Calculations on WReS$_{2}$Se$_{2}$ [P3m1] (1.5 GPa) with rev-vdW-DF2 yield a calculated band gap of 0.00 eV.
Calculations on Ga$_{3}$N$_{2}$P [P3m1] with GGA-PBE yield a density of states within about 0.4 eV of the Fermi level of 0.061 states/eV per atom.